At the r2SCAN+rVV10 level, a full inhibitor layer of iodoethane (bound by EtI + H* → C2H5* + HI) on amorphous Si3N4 with 4.3 NH2 and 4.3 NH per nm² (1.16 nm² cell, 5.2 molecules per nm²) (remark: one patch of a glass that a learned potential made; the full layer is unfavourable at 200 °C and 100 Pa; the slab has a lower form; this layer may not form) shows a largest pinhole diameter after desorption of the least strongly bound molecule of 3.1 Å, an A_vdW/A_surface, with A_vdW the area covered by the molecules' van der Waals spheres of 0.79, a largest opening diameter of 2.7 Å and an average height of each molecule's highest atom above the surface of 2.8 Å.
According to HSE06, Sb on Mo's site in free-standing monolayer 2H-MoSe2 (remark: such values missed their lab check) has an E(+1/0) - E_VBM of 0.20 eV, an E_CBM - E(+1/0) of 1.78 eV, a CTL (+1/0) w.r.t. vacuum of -5.52 eV, an E(0/-1) - E_VBM of 1.00 eV, an E_CBM - E(0/-1) of 0.98 eV and a CTL (0/-1) w.r.t. vacuum of -4.72 eV.